rev-vdW-DF2 predicts that pyrite-type MgSe2 (Pa-3) has a B$_{0}$ of 53 GPa.
DFT-r2SCAN predicts that Gd$_{2}$BaSe$_{3}$ (P-3m1) (constrained to the BaLa$_{2}$Se$_{3}$ lattice) has a B$_{0}$ of 38 GPa.
PET-OMat-S (machine-learned potential) gives Cd3Pb2Se3TeS (Cm) a B$_{0}$ of 31 GPa.
PET-MAD-S 1.6 (machine-learned potential) predicts that Li2HgSiSSe3 (Cm) has a B$_{0}$ of 38 GPa.